Simulation summary

Task: estimate the the study of doping limits (r2SCAN+rVV10, against HSE06's band edges) result for defect chalcopyrite CdGa2S4 in I-4.
Answer: upper limit of the Fermi level under n-type doping, measured down from the CBM 0.34 eV and p-type pinning energy relative to the VBM 1.02 eV

Q: What does DFT-r2SCAN give for Hg8Cd7TcTe8S8 in #1?
A: The shear modulus of elasticity is 14 GPa and the E is 38 GPa.

Task: estimate the r2SCANh result for Mg15ZnSe8S8 in #42.
Answer: E_f -1.54 eV/atom

Task: estimate the DFT-r2SCAN result for LiScSi2O6 in #15.
Answer: shear modulus of elasticity 66 GPa and E 166 GPa

Task: estimate the r2SCAN+rVV10 result for Mg2Hg2CdSe5 in #119.
Answer: E_f -0.81 eV/atom

Task: estimate the r2SCAN+rVV10 result for the (041) surface plane of Y3Pd2Ag3 in #63.
Answer: work function Φ 3.37 eV

Q: What does r2SCAN+rVV10 give for alpha-NaAlO2?
A: The electron density-of-states effective mass is 0.41 m0, the hole density-of-states effective mass is 11.76 m0, the smallest splitting between the lowest and next conduction bands near the conduction band minimum is 3.41 eV, the lightest principal electron mass is 0.41 m0, the maximum directional electron effective mass is 0.43 m0 and the energy separation between the CBM and the opposite-spin conduction band edge is 0.00 eV.

Task: estimate the r2SCAN+rVV10 result for Hg2MnBr6 in P-31m.
Answer: E_f -0.75 eV/atom